DFT results

| Crystal | Symmetry | Functional | Remark | Formation energy from the elements [eV/atom] | expt. |
|---|---|---|---|---|---|
| Zn3InAlSe6 | R3, rhombohedral | r2SCAN+D3(BJ) | doubtful: it includes the strain energy of another functional's geometry | -0.83 | - |
| AgInSe2 | R-3m, rhombohedral | DFT (r2SCAN) | - | -0.47 | AgInSe2 (I-42d): formation enthalpy = -241.8 kJ/mol |